r2SCAN predicts that Te substituting for Sb (Te_Sb) (8-fold site) in triclinic sodium indium antimonide (NaInSb) (space group P1) (1 in 12) has a calculated energy separation between the highest filled and lowest empty states of 0.000 eV. SevenNet-0 (machine-learned potential) predicts that a neutral Y vacancy (V_Y) in orthorhombic YTaN₂O (space group Pmc2₁) (40-atom cell, from the pure elements) has an energy of formation of 7.9 eV.